DFT results

Crystal; Space group; System; Method; Result
Mn-Co-Al compound MnCo3Al4; R-3m, no. 166; (11-20)-oriented surface; DFT-r2SCAN; workfunction 4.7 eV
scandium tungsten silicide Sc2WSi2; P4/mbm, no. 127; -; DFT-r2SCAN; magnetization M 0.0 μB/atom
barium silver rhenium oxide Ba2AgReO6; Fm-3m, no. 225; -; DFT-HSE06; "computed smallest valence-to-conduction band separation at the same k-point 2.37 eV; computed band gap with SOC 2.07 eV"
Pt-Pb-Sn compound Pt3PbSn5; C2/c, no. 15; -; DFT-r2SCAN; "shear elastic modulus 24 GPa; elastic modulus 66 GPa"